{"compound": "MnRuCoAl", "space_group": "F-43m", "method": "HSE06", "electronic DOS in a window of about ±0.2 eV centered on the Fermi energy [states/eV per atom]": 0.531, "spin polarization ratio near the Fermi energy [%]": -24.64, "largest single-site spin moment (m_max) [Bohr magnetons]": 4.054}
{"compound": "tetragonal Zr₂AuAg", "space_group": "P4mm, No. 99", "method": "WC", "electronic DOS in a window of about ±0.2 eV centered on the Fermi energy [states/eV per atom]": 0.537, "avg. Fermi velocity vF [10⁵ m/s]": 4.952}